Computed values

Crystal	Symmetry	Method	Mean linear thermal expansion from 300 to 1000 K by PBEsol [10⁻⁶/K]	Mean linear thermal expansion at 300 K by PBEsol [10⁻⁶/K]	Mean Grüneisen parameter at 300 K by PBEsol	Thermal pressure coefficient at 300 K by PBEsol [MPa/K]
La4Pb3	I-43d	PBEsol, quasi-harmonic to first order	10.6	10.7	1.24	1.55
Sb₄Zr₅	P6₃/mcm	PBEsol, quasi-harmonic to first order	10.8	10.3	1.93	3.61
La₇Lu	P6₃/mmc	PBEsol, quasi-harmonic to first order	8.4	7.8	0.53	0.69